| crystal | space group | functional | volume per atom [Å³/atom] |
|---|---|---|---|
| HfZr3Ta4N4 | #107 | PBEsol | 14.1 |